First-principles data

- monoclinic HfO$_2$ (P2$_1$/c), Nb$_{\mathrm{Hf}}$–Zr$_{\mathrm{Hf}}$ complex, charge -1, spin 1, about C1 symmetry, nucleus: O with 1 Zr at 1.99 Å, 1 Hf at 2.07 Å and 1 Nb at 2.12 Å, 2.12 Å from the atom with the most spin: r2SCAN on HSE06 geometries (remark: in a test radical the isotropic part was over 25% off the all-electron value) ¹⁷O A$_{iso}$ -0.28 MHz, anisotropic ¹⁷O hyperfine coupling constant b (A∥ = a + 2b) -1.19 MHz